DFT results

| Formula | Space group | System | Theory | Remark | Result |
|---|---|---|---|---|---|
| tetragonal Ga4Al2P3Sb3 | P-4m2 | +2.4% strain along the [110] axis, no transverse cell relaxation | SevenNet-0 (machine-learned potential) | - | ΔE vs. the undeformed cell 3.222 meV per atom; applied uniaxial stress (σ > 0 for tension) 1.715 GPa |
| PbSnO2 | - | sheet, -0.75% uniaxial strain along a shortest lattice vector | revPBE | - | ΔE vs. the undeformed cell -0.007 meV per atom; uniaxial stress as force per unit width (positive for tension) 0.004 N/m |
| rhombohedral InScO3 | R32 | [1-100]–[0001] shear strain: +0.75% | PET-OMat-S (machine-learned potential) | - | ΔE vs. the undeformed cell 0.143 meV per atom; τ_shear 0.488 GPa |
| rhombohedral Bi2RuFeO6 | R3 | (0001)-plane biaxial strain: +3% | DFT-PBE | doubtful: it includes the strain energy of another functional's geometry | ΔE vs. the undeformed cell 6.968 meV per atom |